DFT results

DFT-PBEsol predicts that tetragonal Zn₂CdSSe₂ [I-4m2, tetragonal] (on the lattice of MgZn2SSe2) has a directionally averaged hole effective mass (harmonic mean) of 0.238 m0.
vdW-DF-cx gives wurtzite CdS a directionally averaged hole effective mass (harmonic mean) of 0.321 m0. In the lab, it shows a hole mass of 0.8 m_e (wurtzite).
DFT-PBEsol gives tetragonal GaAlP₂ [P-4m2, tetragonal] a directionally averaged hole effective mass (harmonic mean) of 0.269 m0, a VRH shear modulus G of 49.18 GPa, a VRH Young's modulus of 124.0 GPa, an elastic stiffness constant C11 of 161.6 GPa and an elastic stiffness constant C12 of 34.19 GPa.
DFT (LDA) gives wurtzite AlN [P63mc] a directionally averaged hole effective mass (harmonic mean) of 0.651 m0.
DFT-PBE gives trigonal InScN₂ [P3m1, trigonal] (remark: doubtful) a directionally averaged hole effective mass (harmonic mean) of 0.555 m0.
DFT-PBEsol gives zinc-blende SiC (+3.6% shear strain between [001] and [110]) a directionally averaged hole effective mass (harmonic mean) of 0.514 m0, a strain energy per atom of 10.21 meV atom⁻¹ and a τ of 8.771 GPa. Measurements on unstrained SiC (3C, F-43m) find a hole mass of 0.45 m_e.
WC gives trigonal GeSi₃ [P3m1, trigonal] (-1.6% biaxial strain in the (0001) plane) a directionally averaged hole effective mass (harmonic mean) of 0.212 m0.
DFT-PBE gives InGaN2 [R-3m] (remark: doubtful) a directionally averaged hole effective mass (harmonic mean) of 0.615 m0.
DFT-r2SCAN gives rock-salt BaS [Fm-3m, cubic] a directionally averaged hole effective mass (harmonic mean) of 0.624 m0.
DFT-PBEsol predicts that tetragonal Zn₂STe [P-4m2, tetragonal] has a directionally averaged hole effective mass (harmonic mean) of 0.228 m0, a VRH shear modulus G of 27.74 GPa, a VRH Young's modulus of 72.50 GPa, an elastic stiffness constant C11 of 109.1 GPa and an elastic stiffness constant C12 of 29.51 GPa.
DFT-PBE gives antifluorite Na₂S (remark: doubtful) a directionally averaged hole effective mass (harmonic mean) of 0.990 m0.
DFT-PBEsol predicts that rhombohedral ScKTe₂ [R-3m, rhombohedral] has a directionally averaged hole effective mass (harmonic mean) of 0.263 m0, a VRH shear modulus G of 19.88 GPa, a VRH Young's modulus of 49.68 GPa, an elastic stiffness constant C11 of 62.57 GPa and an elastic stiffness constant C12 of 17.57 GPa.